compound, symmetry, system, theory, remark, result
CsNiBr₃, "P6₃/mmc, #194", -, DFT-PBEsol, -, net magnetization 0.40 μB per atom
HgSbAs, "P3m1, #156", -, DFT-r2SCAN, doubtful, "near-Fermi-level density of states (DOS, window half-width ≈ 0.4 eV) 0.255 states/eV per atom"
AuPS₂, -, "neutral S-on-P antisite defect (S_P) in a sheet, 32-atom host supercell, chemical potentials taken from the elemental phases", DFT-r2SCAN, -, formation energy E_f 2.21 eV
PtPdNi₆, "P4/mmm, #123", -, DFT-PBEsol, -, "near-Fermi-level density of states (DOS, window half-width ≈ 0.4 eV) 1.492 states/eV per atom; spin polarization near EF -56.14 %; maximum local spin moment 0.739 μ_B"
MgScCu2, P63/mmc, "(10-10) surface, 11.4 Å film", DFT-HSE06, doubtful: it includes the strain energy of another functional's geometry, surface energy per unit area 1.59 J/m^2
Pt₃PdNi₄, "P4mm, #99", -, PBEsol+DMFT, -, max. long-lived d moment (PM state) 0.509 μ_B; maximum instantaneous local moment of a d shell 1.069 μ_B; quasiparticle mass enhancement 1.802
Ta₁₀Nb, -, "(001) thin film, t_film ≈ 7 Å, surface ∥ parent {510}_cubic, outermost Ta → W", vdW-DF3-opt1, -, "near-Fermi-level density of states (DOS, window half-width ≈ 0.2 eV) 0.992 states/eV per atom"
ordered ScAgTiSe₂.₅S₁.₅, "Cm, #8", -, DFT-HSE06, doubtful: it includes the strain energy of another functional's geometry, alloy formation enthalpy from the Imma parent compounds ScAgTiS₄ and ScAgTiSe₄ 13.93 meV atom⁻¹